First-principles data

[r2SCAN+rVV10] clean Si-Co-Si trilayer-terminated CoSi₂(111), surface Si atom (bonded to 3 Co and 3 Si, and to F of the adsorbate; 0.1 Å below the adsorbate-free surface's top heavy atom; one of 2 alike) beside reacted XeF2 (split into Xe (with no bond to the surface) and 2 × F (on Si)), coverage 0.91 per nm² (remark: other products may be lower): smallest bond length d(Si–Co) = 2.29 Å, Si-Co bond length (max) = 2.32 Å, smallest bonded Si–Si distance = 2.53 Å, longest Si–Si bond length = 2.57 Å, silicon–fluorine bond distance to the adsorbate = 1.61 Å